DFT results

We ran evGW@r2SCAN on As₂H₂K₃RbZn₂ [Pm] (-3.6% uniaxial strain along [001]) and found that its theoretical band gap is 3.22 eV. We ran DD-PBE0+SOC on AgLiS [Cmme] and found that its theoretical band gap is 2.91 eV. We ran HSE06 hybrid DFT on BaNiSn3 [I4mm] (+2% biaxial strain in the (001) plane, other dimensions held) and found that its theoretical band gap is 0.00 eV. When CdMgSe₅Zn₃ [R3m] is calculated with HSE06 hybrid DFT, the theoretical band gap is 2.12 eV. We ran GGA-PBEsol on InGaP2 [Pmn21] and found that its theoretical band gap is 0.92 eV. As measured, InGaP2 (phase not stated) has a band gap of 1.83 eV (p-type layer in tandem cell). We ran rSCAN on ordered Sn₀.₅Ge₀.₅ [R3̄m] and found that its theoretical band gap is 0.00 eV. We ran GGA-PBEsol on Mo₄W₅ [P3̄m1] (+3% shear strain between [1-100] and [0001]) and found that its theoretical band gap is 0.00 eV. We ran DSH on zinc-blende beryllium sulphide [F4̄3m] (+0.75% biaxial strain in the (110) plane) and found that its theoretical band gap is 4.60 eV. When unstrained BeS (F-43m) is measured, the band gap is 5.5 eV. When Au₆NbS₈Ta [P4̄m2] is calculated with HSE06 hybrid DFT, the theoretical band gap is 1.41 eV. We ran HSE06 hybrid DFT on AgCs₂I [P4/mmm] and found that its theoretical band gap is 1.10 eV. We ran HSE12s on InRh₂Si [P4/mmm] (on the lattice of MgRh2Si) and found that its theoretical band gap is 0.00 eV. We ran vdW-DF2 on GeO (germanium(II) oxide) [P6₃mc] and found that its theoretical band gap is 1.87 eV. When Al₂As₆Ga₅Sb [R3m] is calculated with DFT-LDA, the theoretical band gap is 0.00 eV. When HfPt₂S₁₀Ta₂ [C2/m] (+0.75% biaxial strain in the (100) plane) is calculated with HSE06+D3(BJ), the theoretical band gap is 0.00 eV. We ran GGA-PBEsol on Ge₂HfV₂Zr [I4mm] (on the lattice of HfZrNb2Ge2) and found that its theoretical band gap is 0.00 eV. We ran HSE06 hybrid DFT on BeS₂SeTeZn₃ [Amm2] and found that its theoretical band gap is 2.48 eV. We ran GGA-PBEsol on N₃Sc₂Zr [Immm] (-1% uniaxial strain along [010]) and found that its theoretical band gap is 0.00 eV. When La2ScAg [P4mm] is calculated with SCAN, the theoretical band gap is 0.00 eV. When As₂SSe₂ [Immm] is calculated with HSE06 hybrid DFT, the theoretical band gap is 0.00 eV. Measurements on As2SSe2 (amorphous) find an optical gap of 1.62 eV (298 K, photon energy where absorption coefficient is about 8 cm-1, optical transmission). When CdMgNb₂S₇ [C2] is calculated with r2SCAN+rVV10, the theoretical band gap is 0.77 eV. When GaTiV₆ [Amm2] (on the lattice of TiNb6Ga) is calculated with r2SCAN meta-GGA, the theoretical band gap is 0.00 eV. We ran HSE06 hybrid DFT on AlFeNiTi [F4̄3m] (+1.5% biaxial strain in the (001) plane) (remark: doubtful) and found that its theoretical band gap is 0.00 eV. We ran DD-RSH-CAM on AsCl₂F [Cm] (at 6 GPa) and found that its theoretical band gap is 4.58 eV. We ran vdW-DF2 on BaCdGa₃ [I4̄m2] and found that its theoretical band gap is 0.00 eV.